First-principles data

Q: What does DFT (r2SCAN) give for Fe4Co4Ni5 [I4/m]?
A: The elastic constant C16 is -23.0 GPa.

Task: estimate the DFT (r2SCAN) result for monoclinic GdTa4O12 [Pm, No. 6].
Answer: elastic constant C44 54.8 GPa, elastic constant C55 118 GPa, elastic constant C66 52.0 GPa, elastic constant C15 -12.0 GPa, elastic constant C25 -6.4 GPa and elastic constant C35 -30.0 GPa

Q: What does DFT (r2SCAN) give for monoclinic Pd4Pt3Sn [C2/m, No. 12]?
A: The elastic constant C44 is 67.1 GPa, the elastic constant C55 is 47.3 GPa, the elastic constant C66 is 73.9 GPa, the elastic constant C15 is -21.8 GPa, the elastic constant C25 is -3.5 GPa and the elastic constant C35 is 22.2 GPa.

Task: estimate the DFT (r2SCAN) result for orthorhombic Ca3Al [Pnma, No. 62].
Answer: elastic constant C11 45.8 GPa, elastic constant C12 19.1 GPa, elastic constant C13 22.9 GPa, elastic constant C22 49.4 GPa, elastic constant C23 14.7 GPa and elastic constant C33 26.4 GPa

Task: estimate the DFT (r2SCAN) result for monoclinic CoSF [P2/m, No. 10].
Answer: elastic constant C11 171 GPa, elastic constant C12 67.1 GPa, elastic constant C13 54.4 GPa, elastic constant C22 220 GPa, elastic constant C23 51.8 GPa and elastic constant C33 144 GPa

Task: estimate the DFT (r2SCAN) result for hexagonal Ca5(PO4)3Cl [P63/m, No. 176].
Answer: elastic constant C11 120 GPa, elastic constant C12 29.2 GPa, elastic constant C13 67.0 GPa, elastic constant C33 182 GPa and elastic constant C44 44.3 GPa

Task: estimate the r²SCAN+U result for MgMn2V2O8 [Amm2].
Answer: elastic constant C44 37.2 GPa, elastic constant C55 42.8 GPa and elastic constant C66 30.4 GPa

Q: What does DFT (r2SCAN) give for orthorhombic Ba8RhPd3 [C222, No. 21]?
A: The elastic constant C44 is 7.7 GPa, the elastic constant C55 is 8.1 GPa and the elastic constant C66 is 7.2 GPa.

Q: What does DFT (r2SCAN) give for orthorhombic V2Rh3 [Immm, No. 71]?
A: The elastic constant C11 is 432 GPa, the elastic constant C12 is 213 GPa, the elastic constant C13 is 114 GPa, the elastic constant C22 is 372 GPa, the elastic constant C23 is 218 GPa and the elastic constant C33 is 390 GPa.

Task: estimate the r²SCAN+U result for Zn2FeTeO6 [P1].
Answer: elastic constant C24 -5.6 GPa, elastic constant C25 8.2 GPa, elastic constant C26 4.9 GPa, elastic constant C34 -1.7 GPa, elastic constant C35 10.4 GPa and elastic constant C36 -1.3 GPa

Task: estimate the DFT (r2SCAN) result for ScZr3C4 [P2/c].
Answer: elastic constant C11 397 GPa, elastic constant C12 113 GPa, elastic constant C13 118 GPa, elastic constant C22 402 GPa, elastic constant C23 118 GPa and elastic constant C33 396 GPa

Task: estimate the DFT (r2SCAN) result for orthorhombic La2RhSi [Amm2, No. 38].
Answer: elastic constant C11 84.2 GPa, elastic constant C12 46.7 GPa, elastic constant C13 51.1 GPa, elastic constant C22 97.4 GPa, elastic constant C23 73.4 GPa and elastic constant C33 73.3 GPa

Task: estimate the DFT (r2SCAN) result for triclinic dirubidium tetraborate [P-1, No. 2].
Answer: elastic constant C11 85.1 GPa, elastic constant C12 41.7 GPa, elastic constant C13 25.6 GPa, elastic constant C22 67.5 GPa, elastic constant C23 19.6 GPa and elastic constant C33 122 GPa

Task: estimate the DFT (r2SCAN) result for monoclinic Sr6Si2O [P21/c, No. 14].
Answer: elastic constant C46 -0.4 GPa

Task: estimate the r²SCAN+rVV10 result for monoclinic K2Ag2ThTe4 [C2/m, No. 12].
Answer: elastic constant C11 57.2 GPa, elastic constant C12 14.6 GPa, elastic constant C13 18.1 GPa, elastic constant C22 63.7 GPa, elastic constant C23 18.3 GPa and elastic constant C33 43.0 GPa

Q: What does DFT (r2SCAN) give for monoclinic Ba2YGaO5 [P21/c, No. 14]?
A: The elastic constant C44 is 56.7 GPa, the elastic constant C55 is 36.7 GPa, the elastic constant C66 is 42.3 GPa, the elastic constant C15 is 29.9 GPa, the elastic constant C25 is 8.1 GPa and the elastic constant C35 is 15.7 GPa.

Q: What does DFT (r2SCAN) give for orthorhombic Zr3GeP [Cmcm, No. 63]?
A: The elastic constant C11 is 203 GPa, the elastic constant C12 is 98.4 GPa, the elastic constant C13 is 82.4 GPa, the elastic constant C22 is 137 GPa, the elastic constant C23 is 111 GPa and the elastic constant C33 is 219 GPa.

Q: What does DFT (r2SCAN) give for Hf5ZrN5 [C2/m]?
A: The elastic constant C46 is 2.1 GPa.

Q: What does DFT (r2SCAN) give for monoclinic NaSO2 [P2/c, No. 13] (remark: elastically unstable)?
A: The elastic constant C46 is 14.5 GPa.

Task: estimate the r²SCAN+rVV10 result for rhombohedral Sr3P2S8 [R-3c, No. 167].
Answer: elastic constant C11 45.2 GPa, elastic constant C12 22.0 GPa, elastic constant C13 22.4 GPa, elastic constant C33 65.4 GPa, elastic constant C44 6.9 GPa and elastic constant C14 1.4 GPa

Q: What does DFT (r2SCAN) give for orthorhombic Y4Ru3Rh [Pmmm, No. 47]?
A: The elastic constant C44 is 70.8 GPa, the elastic constant C55 is 40.0 GPa and the elastic constant C66 is 40.3 GPa.

Q: What does r²SCAN+rVV10 give for cubic Pr3Au3Bi4 [I-43d, No. 220]?
A: The elastic constant C11 is 126 GPa, the elastic constant C12 is 53.1 GPa and the elastic constant C44 is 41.8 GPa.

Q: What does DFT (r2SCAN) give for orthorhombic V6RuRh [Cmmm, No. 65]?
A: The elastic constant C11 is 415 GPa, the elastic constant C12 is 147 GPa, the elastic constant C13 is 147 GPa, the elastic constant C22 is 346 GPa, the elastic constant C23 is 210 GPa and the elastic constant C33 is 349 GPa.

Q: What does DFT (r2SCAN) give for NiIr5 [Cm]?
A: The elastic constant C44 is 164 GPa, the elastic constant C55 is 140 GPa, the elastic constant C66 is 118 GPa, the elastic constant C15 is -42.3 GPa, the elastic constant C25 is -5.4 GPa and the elastic constant C35 is 33.7 GPa.